With DFT-r2SCAN, we obtain for CoNi5Cu10 in Cmmm a net magnetization of 0.18 μB per atom.